crystal & functional & remark & result \\
\hline
a single W adatom on Mo(110) with Ru in a quarter of its top layer & RPBE & not checked against measurements; the added element's arrangement is assumed & hopping diffusion barrier in the easiest direction 1.082 eV; barrier for exchange with a surface atom 1.684 eV \\
isolated Co_ad on Pt(111) (biaxial tension, ε = 3%) & PBEsol & not checked against measurements & hopping diffusion barrier in the easiest direction 0.349 eV \\
a single Sn adatom on bare wurtzite ZnO(10-10) & rev-vdW-DF2 & the same calculation in r2SCAN+rVV10 missed its lab check on barriers; the adatom is metastable, as it's lower once it enters or rearranges the surface; assumes that the spin changes freely along the path & hopping diffusion barrier in the easiest direction 0.207 eV; hopping diffusion barrier in the second easiest direction 1.500 eV \\
one C atom adsorbed on bare NiSi(010) (Pnma, b < a and b < c) & RPBE & the same calculation in r2SCAN+rVV10 missed its lab check on barriers; probably depends on the cell's size; the thin slab distorts; the surface is metastable, as it has a lower form & hopping diffusion barrier in the easiest direction 0.860 eV \\